First-principles data

Q: What does HSE06 give for B on Si's site next to P on Si's site in Si2N2O (Cmc21) (in its lowest form at each charge) (remark: not checked against measurements)?
A: The relaxation volume ΔV_rel of the 0 charge state is -7.6 Å^3, the dE_f/dε for biaxial strain in the (001) plane, tension positive, q = 0 is 23 meV/% and the strain derivative of the defect formation energy under uniaxial tension along [100], charge state 0 is -67 meV/%.

Task: estimate the r2SCAN+rVV10 result for the band of the Hf-O stretch of OH bonded to Hf and La (one mode per cell) at the reacting site after the step O-HfCl3* + H2O → O-HfCl2(OH)* + HCl (earlier: HfCl4 binds at O-H and loses Cl as HCl) on hydroxylated h-La₂O₃(0001) slab carrying 10.0 OH groups per nm² (1.2 nm² per periodic cell) (remark: one of several forms of this termination; the product may have lower forms).
Answer: average length of the stretching bonds 2.055 Å and axial component of the bond's Cartesian interatomic force constant 10.9 eV/Å²

Task: estimate the RPBE//rev-vdW-DF2 result for the reaction SiHCl3* → SiCl3* + H* on Si-terminated TaSi2(10-12) precovered with 11.8 Si per nm² (1.53 nm² cell).
Answer: apparent activation barrier, referenced to the gas-phase reactant 0.86 eV

Q: What does HSE06 ΔSCF on r2SCAN+rVV10 geometries give for an N atom (in Cl3H2NTa; bonded to 2 H and Ta) of the adsorbed product of the step O-TaCl4* + NH3 → O-TaCl3(NH2)* + HCl (earlier: TaCl5 binds at O-H and loses Cl as HCl) on hydroxylated α-cristobalite SiO₂(101) (single silanols, 4.9 OH/nm²) (coverage 0.61 × 10¹⁴ cm⁻²) (remark: its lab check passed, but had no case like this; the product may have lower forms)?
A: The E_B(N 1s) (adsorbate-free surface E_vac = 0, calibrated to one experimental line) is 404.61 eV.

Task: estimate the r2SCAN+rVV10 on r2SCAN geometries result for one impact of a neutral 50 eV Ne atom on fluorinated (-111) surface of monoclinic HfO₂ with 18.3 fluorine atoms per square nanometer (incident along the surface normal, aim point 0.1 Å from the topmost Hf, trajectory 0.54 Å from F (1.8 Å above the top) and 0.10 Å from a top Hf, T = 0 K) (remark: not checked against measurements; one trajectory, not a mean).
Answer: post-impact energy of the relaxed slab and all species leaving it, kinetic energy excluded, with respect to the original slab and the isolated projectile 8.31 eV

Q: What does r2SCAN give for an O atom (bonded to 2 Ga and 1 Zn; 3.53 Å from the defect) at interstitial H (charge +1; as a hydroxyl; nearest metals Ga at 2.5 Å, Ga at 2.5 Å, Ga at 2.8 Å, Zn at 3.1 Å and Zn at 3.3 Å) in amorphous gallium zinc oxide with an atomic Ga:Zn ratio of 5:1 (remark: such values missed their lab check; a learned potential made the glass)?
A: The NQCC C_Q for ¹⁷O is 5.16 MHz and the electric field gradient asymmetry parameter is 0.65.

Task: estimate the PBEsol ΔSCF on r2SCAN geometries result for a C dopant on an Al site adjacent to an Y dopant on an Al site (CAl–YAl) in corundum (Al₂O₃) (charge +1, atom: C with 3 O at 1.30 Å and 1 Y at 3.12 Å, part of the defect) (remark: such values missed their lab check; less sure, as charge may have moved towards the hole).
Answer: C 1s BE shift referenced to the carbon-on-aluminum defect with charge +1 0.04 eV

Task: estimate the rev-vdW-DF2 result for the band of the antisymmetric deformation of CH3 bonded to N (4 modes per cell) at the reacting site after the step N-Hf(NH2)(NMe2)2* + NH3 → N-Hf(NH2)2(NMe2)* + HNMe2 (earlier: Hf(NMe2)4 binds at N-H and loses NMe2 as HNMe2, then NH3 replaces the grafted group's NMe2 with NH2, releasing HNMe2) on β-Si₃N₄(0001) with 6.0 NH₂/nm² and 6.0 NH/nm² (1.5 nm² per periodic cell) (remark: not checked against measurements; the product may have lower forms).
Answer: infrared band strength per cell for out-of-plane polarisation 4.7 km/mol